DFT results

With PBEsol on HSE06 geometries, we obtain for Ni on Zr's site in monoclinic ZrO2 (P21/c) (charge 0, spin 1, about C1 symmetry) (remark: a lower, rearranged state exists; not a gapped ground state in this method) a total nickel spin population of 0.91 electrons, a total oxygen spin population of 1.09 electrons and a total zirconium spin population of -0.01 electrons. With LAK on r²SCAN geometries, we obtain for an O atom (bonded to 3 In; 3.02 Å from the defect) at interstitial H (charge +1; as a hydroxyl; nearest metals Zn at 2.5 Å, In at 2.8 Å, In at 2.9 Å, In at 2.9 Å and In at 3.0 Å) in amorphous In-Ga-Zn oxide (In:Ga:Zn = 10:1:1) (remark: such values missed their lab check; a learned potential made the glass) a C_Q (e²qQ/h) of ¹⁷O of 3.16 MHz. Calculations on an uncharged 180° domain wall in a CuInP2S6-type monolayer of CuSbP2S6 (started between two rows of mobile ions, two walls per 4 cells) with PBEsol (remark: not checked against measurements; the wall may be at a saddle, and functionals differ widely) yield a σ_DW (negative if stripe domains are more stable) of -4.85 meV/Å, a width of the domain wall from the steepest gradient between rows of 5.6 Å and a polar displacement ratio u_max/u_0 (peak between walls over uniform layer) of 0.97. Calculations on O at an interstitial site next to a missing Si atom in YSi (Cmcm, orthorhombic) with r2SCAN (remark: not checked against measurements) yield an E_f − E_f,min for O sites, Y-rich limit bounded by zero native defect formation energy of 0.00 eV, an E_f − E_f,min for O sites, Si-rich limit bounded by zero native defect formation energy of 2.61 eV and a ΔE_f relative to the most stable O site (midpoint chemical potentials) of 0.86 eV. Calculations on InMe3 adsorbed on α-cristobalite SiO2(101) with 4.9 OCH3 per nm² (0.61 intact molecules per nm²) with r²SCAN+rVV10 (remark: not checked against measurements; at best metastable, as a reacted form is lower in r2SCAN+rVV10) yield an adsorption energy (negative if bound) of -0.78 eV. With rev-vdW-DF2, we obtain for the band of the antisymmetric N-H stretch of hydrogen-bonded NH2 bonded to Hf and Si (mixed with the N-H stretch of weakly hydrogen-bonded NH2 bonded to Hf and Si; one mode per cell) at the reacting site after the step N-H* + HfI4 → N-HfI3* + HI on β-Si3N4(0001) with 6.0 NH2/nm² and 6.0 NH/nm² (in-plane cell area of 1.5 nm²) (remark: the product may have lower forms) a d_avg of the bonds involved in the stretching mode of 1.027 Å. With ωB97M-V/SMD//B3LYP-D4, we obtain for aqueous H3PO4 + WO2(OH)-OWO2OH (WO3 cluster model), fourth transition state of W-O bond cleavage (4 further explicit waters, etchant at 1 mol/L, a path on which the metal first binds the new group; at this point: W-O breaks) a WBI of the W–O bond to the leaving group of 0.04, a q_IAO(central W) of 2.09 e and a leaving-oxygen IAO charge of -0.80 e. Calculations on the dissociation of adsorbed HCOOH into adsorbed CHOH and O on Ir(111) at an EtCp precoverage of 1.2 nm⁻² (in-plane cell area 1.61 nm²) with harmonic transition-state theory on r²SCAN+rVV10//rev-vdW-DF2 (remark: the same calculation in rev-vdW-DF2 missed its lab check on clean surfaces' barriers) yield a log10 of the rate constant of the forward reaction in s⁻¹ at 200 °C of 4.0, a log10 of the rate constant of the forward reaction in s⁻¹ at 300 °C of 5.4, a log10 of the rate constant of the forward reaction in s⁻¹ at 400 °C of 6.3 and a common logarithm of the rate constant of the back reaction in s⁻¹ per site, at 300 °C and unit coverages of 7.0. Calculations on an O atom (bonded to 1 In and 2 Ga; 3.24 Å from the defect) at an O vacancy (charge 0; the missing O was bonded to 1 In, 1 Ga and 1 Zn; nearest metals Ga at 1.6 Å, Zn at 1.8 Å, In at 2.5 Å, Zn at 3.2 Å and Ga at 3.3 Å) in a-In–Ga–Zn–O with cation ratio In:Ga:Zn = 1:2:1 with r2SCAN (remark: such values missed their lab check; a learned potential made the glass) yield a C_Q (e²qQ/h) of ¹⁷O of 6.14 MHz and an asymmetry η_Q of the quadrupole coupling tensor of 0.26. Calculations on a Ca dopant on an Al site next to a Zn dopant on an Al site in alpha-Al2O3 (R-3c, rhombohedral) (charge -1, spin 1/2, about C1 symmetry, nucleus: Ca with 6 O at 2.08 to 2.34 Å, part of the defect, 4.11 Å from the atom with the most spin) with DD-PBE0 on HSE06 geometries (remark: the isotropic part lacks core polarization) yield an A_iso(⁴³Ca) of -11.8 MHz and an anisotropic ⁴³Ca hyperfine constant b (A∥ = a + 2b) of -3.38 MHz. With rev-vdW-DF2//r²SCAN+rVV10, we obtain for the reaction Hf(acnac)* + Cl* + Hacnac(g) → Hf(acnac)2* + HCl(g) (acnac = 4-iminopent-2-en-2-olate) at a top Hf atom (originally bonded to 4 O and 3 Cl) on Cl-terminated m-HfO2(-111) (9.2 Cl nm⁻²) (surface area of 1.31 nm² per cell) (remark: not checked against measurements; includes the strain of a crowded layer; may include a rearrangement of the surface) a reaction energy of ligand uptake of -0.12 eV. With RPBE on r²SCAN geometries, we obtain for V on Nb's site in Nb4N3 (I4/mmm) (the lowest of the inequivalent sites, rich limits set by the pure elements or spontaneous vacancies, ignoring other compounds) (remark: not checked against measurements) a defect formation energy of dissolved V, Nb-rich chemical potentials, bulk V reference of 0.17 eV and a defect formation energy of dissolved V, N-rich chemical potentials, bulk V reference of -1.21 eV.